- FeCo15Ni4 (space group P4/mmm, No. 123), pressure: 2.5 GPa: DFT-r2SCAN net magnetization 1.64 μ_B/atom
- Ba2Zn2AsSbF2 (space group P4mm, No. 99): DFT-PBEsol (remark: without LO-TO splitting) top zone-centre optical mode 255 cm^-1
- La3InTe6 (space group R3m): r2SCAN+D3(BJ) ρ_calc 5.739 g/cm3, nearest-neighbor distance averaged over all atoms 3.108 Å, cell parameter a 4.543 Å, c-axis lattice parameter 63.00 Å, mean distance d_avg of the 6 nearest atoms from the La site 3.228 Å
- Mg2AgF5 (space group Cmcm, No. 63), (001)-plane biaxial strain: -1%: DFT-HSE06 cell parameter a 3.858 Å, b 10.21 Å, c-axis lattice parameter 10.19 Å, ρ_calc 4.162 g/cm3, nearest-neighbor distance averaged over all atoms 2.032 Å, shortest Ag–X distance (X in the first shell) 2.410 Å